Calculated properties

r2SCAN+rVV10 predicts that Ba5SeS4 in Immm (at 300 K) has a frequency below which heat is carried (50%) of 35 cm-1 and a frequency below which heat is carried (90%) of 85 cm-1.

r²SCAN gives BeSnAsP in No. 24 (at 600 K) a frequency below which heat is carried (50%) of 52 cm-1 and a frequency below which heat is carried (90%) of 93 cm-1.

r2SCAN+rVV10 gives ZrOTe in No. 129 (at 300 K) a frequency below which heat is carried (50%) of 53 cm-1 and a frequency below which heat is carried (90%) of 369 cm-1.

r2SCAN+U gives LaFeTeO₆ in No. 163 (at 600 K) a frequency below which heat is carried (50%) of 63 cm-1 and a frequency below which heat is carried (90%) of 272 cm-1.

r²SCAN predicts that SrAlON in No. 29 (at 600 K) has a frequency below which heat is carried (50%) of 68 cm-1 and a frequency below which heat is carried (90%) of 498 cm-1.

r²SCAN gives In₂TeO₆ (indium tellurate) in No. 150 (at 300 K) a frequency below which heat is carried (50%) of 53 cm-1 and a frequency below which heat is carried (90%) of 118 cm-1.

r²SCAN predicts that MgZnO2 in P3m1 (at 300 K) has a frequency below which heat is carried (50%) of 90 cm-1 and a frequency below which heat is carried (90%) of 240 cm-1.

r2SCAN+rVV10 gives Rb₄CaBr₆ in No. 167 (at 300 K) a frequency below which heat is carried (50%) of 25 cm-1 and a frequency below which heat is carried (90%) of 78 cm-1.

r2SCAN+rVV10 predicts that Ba₃AlS₄Cl in No. 62 (at 300 K) has a frequency below which heat is carried (50%) of 32 cm-1 and a frequency below which heat is carried (90%) of 92 cm-1.

r²SCAN predicts that YSi3N5 in P212121 (at 600 K) has a frequency below which heat is carried (50%) of 75 cm-1 and a frequency below which heat is carried (90%) of 492 cm-1.

r²SCAN gives Ca2VN3 in C2/c (at 600 K) a frequency below which heat is carried (50%) of 82 cm-1 and a frequency below which heat is carried (90%) of 375 cm-1.

r2SCAN+rVV10 gives PbCl2-type BaBrCl in Pnma (at 300 K) a frequency below which heat is carried (50%) of 29 cm-1 and a frequency below which heat is carried (90%) of 88 cm-1.

r²SCAN predicts that YWN₃ in No. 161 (at 600 K) has a frequency below which heat is carried (50%) of 69 cm-1 and a frequency below which heat is carried (90%) of 297 cm-1.

r2SCAN+U predicts that SrLaCoO₄ in No. 107 (at 300 K) has a frequency below which heat is carried (50%) of 68 cm-1 and a frequency below which heat is carried (90%) of 247 cm-1.

r2SCAN+U gives α-chromia (at 600 K) a frequency below which heat is carried (50%) of 122 cm-1 and a frequency below which heat is carried (90%) of 288 cm-1.

r2SCAN+rVV10 predicts that Y2NBr2Cl in C2/m (at 300 K) has a frequency below which heat is carried (50%) of 49 cm-1 and a frequency below which heat is carried (90%) of 145 cm-1.